Ru2CoAl4 [P4/mmm, no. 123] by WC -> volume 14.2 Å³/atom
PtSbS [P213], at 6 GPa by vdW-DF2 -> volume 21.9 Å³/atom
ZrAlNi6 [P4/mmm] by r2SCAN+rVV10 -> volume 11.8 Å³/atom
Cu2SiSe4 [I-42m, no. 121] by DFT (PBEsol) -> volume 21.2 Å³/atom